First-principles data

| Compound | Symmetry | Functional | Result |
|---|---|---|---|
| Sc5ZrIr6 | Immm | r²SCAN | average net Bader charge per Sc atom 1.64 e; average net Bader charge per Zr atom 1.78 e; average net Bader charge per Ir atom -1.66 e |
| LaAg6Al2 | P4/mmm, #123 | r²SCAN | average net Bader charge per La atom 1.52 e; average net Bader charge per Ag atom -0.47 e; average net Bader charge per Al atom 0.64 e |
| Y3RhGa3Si2 | P-62m, #189 | r²SCAN | average net Bader charge per Y atom 1.60 e; average net Bader charge per Rh atom -1.32 e; average net Bader charge per Ga atom -0.13 e; average net Bader charge per Si atom -1.54 e |
| Ca3AlN | Pm-3m, #221 | r²SCAN | average net Bader charge per Ca atom 1.34 e; average net Bader charge per Al atom -1.97 e; average net Bader charge per N atom -2.05 e |